When an O atom (neighbours Zn at 2.04 Å (which has 4 O), In at 2.08 Å (5 O), Zn at 2.09 Å (4 O), In at 2.11 Å (5 O); 2.75 Å from the defect) at an O vacancy (charge 0; the missing O was bonded to 2 In and 1 Zn; nearest metals Zn at 1.7 Å, In at 1.8 Å, In at 2.2 Å, Zn at 2.7 Å and Zn at 3.1 Å) in a-InGaZnO4 (broadened by 1 eV, energy scale aligned to the experimental peak of ZnO) is calculated with LAK with a full core hole on r²SCAN geometries (remark: such values missed their lab check; a learned potential made the glass), the onset of the O K-edge absorption (where the cross-section reaches 0.25 Mb) is 531.27 eV, the centroid of the O K-edge absorption (over 528 to 548 eV) is 538.54 eV, the peak energy of the O K-edge absorption (1st of 3 peaks) is 532.3 eV, the peak energy of the O K-edge absorption (2nd of 3 peaks) is 535.5 eV and the peak energy of the O K-edge absorption (3rd of 3 peaks) is 538.1 eV.